Computed values

[HSE] TlPuO₂(CO₃) [P6₃/mmc]: calculated band gap = 4.49 eV
[r²SCAN] Mg₇Ag₂ [P3̄m1]: colour CIELAB (L*) = 94, colour CIELAB (a*) = 0.00, colour CIELAB (b*) = -1, colour CIELAB (C*) = 1
[r²SCAN+U] MnCmGe₂O₇ [Cmme]: formation energy = -2.38 eV per atom
[r²SCAN] Pt₆GaSn [P4/mmm]: volume = 15.6 Å³ per atom
[r²SCAN+rVV10 shifted to the HSE06 gap] KNa₂PuBr₆ [R3]: refractive index at long wavelengths = 1.66, electronic permittivity = 2.76, refractive index at 589 nm = 1.68, birefringence at long wavelengths = 0.004, birefringence at 589 nm = 0.004, Abbe number = 44
[r²SCAN+rVV10 shifted to the HSE06 gap] Rb2PtBrCl3 [Amm2]: refractive index at 589 nm (along a) = 1.65, refractive index at 589 nm (along b) = 1.81, refractive index at 589 nm (along c) = 1.85
[GW (G₀W₀@r²SCAN)] LiH [Fm-3m]: calculated least direct gap = 5.51 eV, quasiparticle weight at valence top = 0.78, quasiparticle weight at conduction bottom = 0.82
[r²SCAN] La₂Pt₄GaSn₃ [P4̄m2]: states at the Fermi level = 0.50 per eV per atom
[r²SCAN+rVV10] RbPaTe₂Cl [P2₁/m]: formation energy = -1.52 eV per atom
[r²SCAN] ScZr₂FeCu₂Al₃ [Amm2]: resistivity times mean free path along worst axis = 54.0 ×10⁻¹⁶ Ω m²
[HSE] Ba₂CaUO₆ [P2₁/c]: calculated least direct gap = 4.15 eV, calculated band gap with spin-orbit coupling = 3.81 eV, calculated least direct gap with spin-orbit coupling = 3.82 eV
[r²SCAN] Ba₂CuUO₆ [I4/m]: density = 7.51 g/cm³
[r²SCAN+U] CrVO3 [C2]: hole mass (at 12° from [101]) = 5.9 m_e, hole mass (along b) = 6.9 m_e, hole mass (at 18° from [10−1]) = 9.0 m_e
[r²SCAN] Y2Ag2Ge3 [Cmcm]: wavelength (dip in reflectance) = 530 nm, reflectance (dip in reflectance) = 48 %
[r²SCAN] CaZn₄ [Cmcm]: plasma frequency = 5.54 eV, rms Fermi velocity = 6.73 ×10⁵ m/s, resistivity times mean free path = 11.9 ×10⁻¹⁶ Ω m², lowest plasma frequency = 5.26 eV, highest plasma frequency = 5.77 eV, resistivity times mean free path along best axis = 10.9 ×10⁻¹⁶ Ω m²
[r²SCAN] CaRhZnGe₂ [I4̄m2]: plasma frequency = 4.59 eV, rms Fermi velocity = 5.35 ×10⁵ m/s, resistivity times mean free path = 13.2 ×10⁻¹⁶ Ω m², lowest plasma frequency = 4.41 eV, highest plasma frequency = 4.67 eV, resistivity times mean free path along best axis = 12.5 ×10⁻¹⁶ Ω m²
[r²SCAN] RaIn₂O₄ [P2₁/m]: calculated least direct gap = 2.62 eV, calculated band gap with spin-orbit coupling = 2.47 eV
[r²SCAN shifted to the HSE06 gap] NaCuSe₂ [Pnnm]: onset of direct absorption at 10 per μm = 1.52 eV, direct absorption at 589 nm = 40 per μm, efficiency of an ideal solar cell 0.5 μm thick by direct absorption = 17.3 %
[r²SCAN] Ba₂Au₆GaSi₂ [R3̄m]: quadrupole coupling size (Ga) = 31.6 MHz, highest NQR line (Ga) = 15.8 MHz, field gradient Vzz (Si) = 0.50 ×10²¹ V/m², field gradient's asymmetry (Si) = 0.00
[r²SCAN] Sc(SeO3)Br [Pnma]: electron effective mass = 2.40 electron masses
[r²SCAN] SrCa₂Rh₃O₈ [R3m]: mean Bader basin volume (Sr) = 18.9 Å³, mean Bader basin volume (Ca) = 12.7 Å³, mean Bader basin volume (Rh) = 12.7 Å³, mean Bader basin volume (O) = 13.2 Å³
[r²SCAN] SrCa₂IrO₅ [Immm]: volume = 13.5 Å³ per atom
[r²SCAN+U] K3CaCr2O8H [C2/m]: electron mass (along a) = 5.7 m_e, electron mass (along b) = 13 m_e
[r²SCAN] Na₃NbOF₆ [P2₁2₁2₁]: volume = 12.3 Å³ per atom
[HSE] Pd₂CrSe₄ [P4₁22]: calculated band gap = 0.00 eV
[r²SCAN+rVV10 shifted to the HSE06 gap] K₂PaNp₂Se₆ [C2/m]: calculated onset above band gap = 0.07 eV, onset of direct absorption at 10 per μm = 2.79 eV, direct absorption at 589 nm = 0.00 per μm, efficiency of an ideal solar cell 0.5 μm thick by direct absorption = 16.5 %
[r²SCAN+rVV10] LiPb₂YSe₄ [P2/m]: hole mass (at 3° from c) = 0.26 m_e, hole mass (at 3° from the normal to the bc plane) = 0.31 m_e, hole mass (along b) = 0.43 m_e
[r²SCAN] scheelite-type sodium metaperiodate: elastic constant (C11) = 62.2 GPa, elastic constant (C12) = 20.4 GPa, elastic constant (C13) = 21.5 GPa, elastic constant (C33) = 54.8 GPa, elastic constant (C44) = 16.7 GPa, elastic constant (C66) = 20.4 GPa
[r²SCAN+U] LiTlMoF6 [C2]: magnetisation = 0.16 T
[r²SCAN+rVV10] SnBiP [C2/m]: electrons per atom (filled shells, Bi 6p) = 3.1, band centre from the Fermi level (filled shells, Bi 6p) = -2.73 eV, electrons per atom (filled shells, P 3p) = 3.4, band centre from the Fermi level (filled shells, P 3p) = -4.88 eV
[r²SCAN] CaYbNBr [R3m]: formation energy = -1.66 eV per atom
[r²SCAN] Ca₃Rh₂Si₄ [C2/m]: elastic constant (C11) = 102 GPa, elastic constant (C12) = 65.4 GPa, elastic constant (C13) = 41.4 GPa, elastic constant (C22) = 133 GPa, elastic constant (C23) = 50.8 GPa, elastic constant (C33) = 171 GPa